DFT results

* monoclinic CrS2O8Br (C2/m): DFT-HSE06 calculated band gap 0.13 eV
* orthorhombic InZnON (Pmc21): DFT-HSE06 calculated band gap 1.34 eV
* cubic Ba3Rh4In4 intermetallic (I-43m): DFT-r2SCAN calculated band gap 0.00 eV
* triclinic C20H20N4O6S2 (P-1): DFT-HSE06 calculated band gap 3.84 eV
* tetragonal Rb2PdI4 (rubidium palladium iodide) (P4/mmm): DFT-HSE06 calculated band gap 1.73 eV
* monoclinic BiSc6Sb3As2 (C2/m): DFT-r2SCAN calculated band gap 0.00 eV
* rhombohedral K3La3ZrS8 (potassium lanthanum zirconium sulfide) (R-3m): DFT-HSE06 calculated band gap 2.97 eV
* monoclinic FrAsCl6 (C2/c): DFT-HSE06 calculated band gap 2.53 eV
* tetragonal Ca3InSn2 intermetallic (P4/mmm): DFT-r2SCAN calculated band gap 0.00 eV
* MgHgSi2As4 (I-4): DFT-HSE06 calculated band gap 1.49 eV
* tetragonal ScFe2NiC (scandium iron nickel carbide) (P4/mmm): DFT-r2SCAN calculated band gap 0.00 eV
* Rb2LaPaSe4 (P2/m): DFT-HSE06 calculated band gap 0.00 eV
* Hf2Pd2Cu2InGa (P-4m2): DFT-r2SCAN calculated band gap 0.00 eV
* triclinic C4H16Br3CeO4 (P-1): r²SCAN+rVV10 calculated band gap 1.03 eV
* monoclinic Sr3Tm2UP6 (strontium thulium uranium phosphide) (C2/m): DFT-HSE06 (remark: 4f levels left out) calculated band gap 1.38 eV
* orthorhombic Ce2US5 (cerium uranium sulfide) (Pnma): DFT-HSE06 calculated band gap 1.49 eV